First-principles data

AuO(110) slab (P21/c, No. 14), d_slab = 10.9 Å by HSE → ionization potential 6.94 eV
ordered GaAs0.5Sb0.5(100) slab (Pmn21, No. 31), d_slab = 10.4 Å by r²SCAN → ionization potential 4.94 eV
Ga3P2As(010) slab (Cc, No. 9), d_slab = 11.7 Å by HISS → ionization potential 5.90 eV
ZrMoO4(110) slab (I41/amd, No. 141), d_slab = 3.5 Å by HISS → ionization potential 5.15 eV
BaCeN2 (P63/mmc), (11-20) surface, 5.5 Å film by HISS → ionization potential 2.25 eV
tetragonal bismuthyl chloride (P4/nmm, No. 129), free-standing 2D crystal, 1 ML by rSCAN → ionization potential 7.74 eV
LiGeBiTe3(11-20) slab (P3m1, No. 156), d_slab = 4.3 Å by LAK → ionization potential 4.71 eV
LiVSe2(11-20) slab (R3m, No. 160), d_slab = 6.7 Å by r²SCAN → ionization potential 5.15 eV